Computed values

r2SCAN run on MgGeB2O6 (space group C2/c) finished: number of electrons in occupied 4s states per Ge atom = 0.6, DOS-weighted average of E − E_VBM over occupied Ge 4s states = -8.25 eV, number of electrons in occupied 4p states per Ge atom = 1.0, DOS-weighted average of E − E_VBM over occupied Ge 4p states = -5.24 eV, number of electrons in occupied 2p states per B atom = 1.0, DOS-weighted average of E − E_VBM over occupied B 2p states = -5.80 eV